Task: estimate the RPBE-D3//r2SCAN+rVV10 result for O$_{3}$ on amorphous SiO$_{2}$ with fluorine at 4.1 per nm² (adsorbed as the whole molecule, 0.69 per square nanometre) (remark: not checked against measurements; one small patch, and a learned potential made the glass; the surface is metastable, as it has a lower form).
Answer: adsorption energy (negative if bound) -0.20 eV

Task: estimate the r2SCAN+rVV10 result for Pr-substituted polar orthorhombic ZrO$_{2}$ with Pr on 6.25% of cation sites and 1.56% of the O sites vacant to compensate it (unstressed, one Zr$_{30}$Pr$_{2}$O$_{63}$ special quasi-random structure, single-domain, long axis labelled 1, positive 3 along the polarization relative to the fluorite parent phase) (remark: not checked against measurements).
Answer: piezoelectric constant d33 -3.2 pm/V, piezoelectric constant d31 -2.2 pm/V, piezoelectric constant d32 -3.6 pm/V, piezoelectric constant d15 -3.4 pm/V, piezoelectric constant d24 8.5 pm/V and piezoelectric constant d33,f of a clamped film (along c) -5.05 pm/V